CrO₄P (Pnma, no. 62) was studied in r2SCAN+U shifted to the HSE06 gap, where its threshold energy for direct absorption of 1 per micrometer equals 4.46 eV, its calculated optical absorption onset relative to Eg equals 0.07 eV, its threshold energy for direct absorption of 10 per micrometer equals 4.60 eV, its linear absorption coefficient (direct transitions, 589 nm) equals 0.00 per μm and its ideal solar cell efficiency for a 0.5 μm thick absorber with direct absorption only equals 0.0 %.
Within r2SCAN shifted to the HSE06 gap, AcBiTiO6 (P-31c) is found to have a threshold energy for direct absorption of 1 per micrometer of 3.43 eV, a calculated optical absorption onset relative to Eg of 0.11 eV, a threshold energy for direct absorption of 10 per micrometer of 3.93 eV, a linear absorption coefficient (direct transitions, 589 nm) of 0.00 per μm and an ideal solar cell efficiency for a 0.5 μm thick absorber with direct absorption only of 1.6 %.
Within r2SCAN shifted to the HSE06 gap, beta-O₇P₂Sn₂ is found to have a threshold energy for direct absorption of 1 per micrometer of 4.79 eV, a calculated optical absorption onset relative to Eg of 0.34 eV, a threshold energy for direct absorption of 10 per micrometer of 5.21 eV, a linear absorption coefficient (direct transitions, 589 nm) of 0.00 per μm and an ideal solar cell efficiency for a 0.5 μm thick absorber with direct absorption only of 0.0 %.
Within r2SCAN shifted to the HSE06 gap, Ag₂H₆NaRb₃ (P3̄m1, no. 164) is found to have a threshold energy for direct absorption of 1 per micrometer of 3.10 eV, a calculated optical absorption onset relative to Eg of 0.26 eV, a threshold energy for direct absorption of 10 per micrometer of 3.94 eV, a linear absorption coefficient (direct transitions, 589 nm) of 0.00 per μm and an ideal solar cell efficiency for a 0.5 μm thick absorber with direct absorption only of 2.9 %.
Within r2SCAN shifted to the HSE06 gap, K2Bi2O5 (P1) is found to have a threshold energy for direct absorption of 1 per micrometer of 3.55 eV, a calculated optical absorption onset relative to Eg of 0.31 eV, a threshold energy for direct absorption of 10 per micrometer of 3.57 eV, a linear absorption coefficient (direct transitions, 589 nm) of 0.00 per μm and an ideal solar cell efficiency for a 0.5 μm thick absorber with direct absorption only of 1.0 %.
C₁₂H₁₃ClO₄ (P1̄, no. 2) was studied in r2SCAN+rVV10 shifted to the HSE06 gap, where its threshold energy for direct absorption of 1 per micrometer equals 3.87 eV, its calculated optical absorption onset relative to Eg equals 0.00 eV, its threshold energy for direct absorption of 10 per micrometer equals 3.88 eV, its linear absorption coefficient (direct transitions, 589 nm) equals 0.00 per μm and its ideal solar cell efficiency for a 0.5 μm thick absorber with direct absorption only equals 0.1 %.
C₁₂H₁₂CoN₂O₆V₂ (P1̄, no. 2) was studied in r2SCAN+rVV10 shifted to the HSE06 gap, where its threshold energy for direct absorption of 1 per micrometer equals 3.16 eV, its calculated optical absorption onset relative to Eg equals 0.00 eV, its threshold energy for direct absorption of 10 per micrometer equals 3.36 eV, its linear absorption coefficient (direct transitions, 589 nm) equals 0.00 per μm and its ideal solar cell efficiency for a 0.5 μm thick absorber with direct absorption only equals 3.0 %.
Within r2SCAN shifted to the HSE06 gap+SOC, AgBiCl₄ (C2/c, no. 15) is found to have a threshold energy for direct absorption of 1 per micrometer of 3.16 eV, a calculated optical absorption onset relative to Eg of 0.03 eV, a threshold energy for direct absorption of 10 per micrometer of 3.35 eV, a linear absorption coefficient (direct transitions, 589 nm) of 0.00 per μm and an ideal solar cell efficiency for a 0.5 μm thick absorber with direct absorption only of 3.0 %.